Computed values

formula & case & method & remark & result \\
\hline
amorphous indium gallium zinc oxide with an atomic ratio of In:Ga:Zn = 2:1:2 & metal atom (of those within 4 Å) whose 1s level changes most at an O vacancy (charge +2) & HSE06 on r2SCAN geometries & such values missed their lab check; a learned potential made the glass; some sites include a lasting rearrangement of the glass & site-averaged magnitude of the ⁶⁷Zn NMR quadrupolar coupling C_Q (12 such Zn sites) 29.9 MHz; minimum magnitude of the ⁶⁷Zn quadrupolar coupling constant C_Q over 12 sites where that atom is Zn 18.4 MHz; largest absolute ⁶⁷Zn quadrupole coupling constant C_Q among 12 sites occupied by Zn 53.2 MHz; 1σ variation over 12 Zn sites in the unsigned ⁶⁷Zn NMR quadrupolar coupling C_Q 13.5 MHz; site-averaged ⁶⁷Zn quadrupolar coupling magnitude abs(C_Q) over 3 sites bonded to 3 O 51.4 MHz; site-averaged ⁶⁷Zn quadrupolar coupling magnitude abs(C_Q) over 9 sites bonded to 4 O 22.8 MHz \\
amorphous Ga-Zn oxide (Ga:Zn = 1:1) & metal atom (of those within 4 Å) whose 1s level changes most at interstitial H (charge +1) & HSE06 on r2SCAN geometries & such values missed their lab check; a learned potential made the glass; some sites include a lasting rearrangement of the glass & site-averaged magnitude of the ⁶⁷Zn NMR quadrupolar coupling C_Q (14 such Zn sites) 30.1 MHz; minimum magnitude of the ⁶⁷Zn quadrupolar coupling constant C_Q over 14 sites where that atom is Zn 12.2 MHz; largest absolute ⁶⁷Zn quadrupole coupling constant C_Q among 14 sites occupied by Zn 50.5 MHz; 1σ variation over 14 Zn sites in the unsigned ⁶⁷Zn NMR quadrupolar coupling C_Q 12.2 MHz; ⁷¹Ga nuclear quadrupole coupling constant C_Q (mean absolute value, 18 sites with Ga in that position) 16.8 MHz; min abs(C_Q) of ⁷¹Ga for 18 sites with Ga as that atom 4.9 MHz \\
amorphous indium gallium zinc oxide with an atomic ratio of In:Ga:Zn = 5:1:6 & nearest metal to an H on metal at an O vacancy holding one H (charge -1; with two electrons trapped on metals) & r²SCAN & such values missed their lab check; a learned potential made the glass; most sites may ionize in a larger cell; some sites aren't minima in HSE06; some sites include a lasting rearrangement of the glass; most sites are probably less stable than at charge +1 & site-averaged magnitude of the ⁶⁷Zn NMR quadrupolar coupling C_Q (13 such Zn sites) 18.6 MHz; minimum magnitude of the ⁶⁷Zn quadrupolar coupling constant C_Q over 13 sites where that atom is Zn 7.0 MHz; largest absolute ⁶⁷Zn quadrupole coupling constant C_Q among 13 sites occupied by Zn 28.7 MHz; 1σ variation over 13 Zn sites in the unsigned ⁶⁷Zn NMR quadrupolar coupling C_Q 5.9 MHz \\
amorphous indium gallium zinc oxide with an atomic ratio of In:Ga:Zn = 1:2:1 & nearest metal to an H on metal at interstitial H (charge -1) & LAK on r2SCAN geometries & such values missed their lab check; a learned potential made the glass; most sites include a lasting rearrangement of the glass; most sites probably have a lower form & site-averaged magnitude of the ⁶⁷Zn NMR quadrupolar coupling C_Q (12 such Zn sites) 23.3 MHz; minimum magnitude of the ⁶⁷Zn quadrupolar coupling constant C_Q over 12 sites where that atom is Zn 11.3 MHz; largest absolute ⁶⁷Zn quadrupole coupling constant C_Q among 12 sites occupied by Zn 36.8 MHz; 1σ variation over 12 Zn sites in the unsigned ⁶⁷Zn NMR quadrupolar coupling C_Q 7.5 MHz; ⁶⁷Zn quadrupole coupling constant magnitude C_Q averaged over the 9 sites where the ⁶⁷Zn bonds to 3 O and 1 H 23.9 MHz; ⁶⁷Zn quadrupole coupling constant magnitude C_Q averaged over the 3 sites where the ⁶⁷Zn bonds to 4 O and 1 H 21.4 MHz \\
amorphous indium gallium zinc oxide with an atomic ratio of In:Ga:Zn = 2:1:3 & metal with a share of the trapped electrons at interstitial H (charge -1; with two electrons trapped on metals) & HSE06 on r2SCAN geometries & such values missed their lab check; a learned potential made the glass; most sites may ionize in a larger cell; some sites include a lasting rearrangement of the glass; most sites are probably less stable than at charge +1 & site-averaged magnitude of the ⁶⁷Zn NMR quadrupolar coupling C_Q (12 such Zn sites) 21.4 MHz; minimum magnitude of the ⁶⁷Zn quadrupolar coupling constant C_Q over 12 sites where that atom is Zn 9.4 MHz; largest absolute ⁶⁷Zn quadrupole coupling constant C_Q among 12 sites occupied by Zn 32.7 MHz; 1σ variation over 12 Zn sites in the unsigned ⁶⁷Zn NMR quadrupolar coupling C_Q 8.7 MHz \\
amorphous InGaZnO4 of low density (5.53 g/cm³) & metal atom (of those within 4 Å) whose 1s level changes most at interstitial H (charge +1) & HSE06 on r2SCAN geometries & such values missed their lab check; a learned potential made the glass; some sites aren't minima in HSE06; some sites include a lasting rearrangement of the glass & site-averaged magnitude of the ⁶⁷Zn NMR quadrupolar coupling C_Q (13 such Zn sites) 28.0 MHz; minimum magnitude of the ⁶⁷Zn quadrupolar coupling constant C_Q over 13 sites where that atom is Zn 10.9 MHz; largest absolute ⁶⁷Zn quadrupole coupling constant C_Q among 13 sites occupied by Zn 56.2 MHz; 1σ variation over 13 Zn sites in the unsigned ⁶⁷Zn NMR quadrupolar coupling C_Q 11.7 MHz \\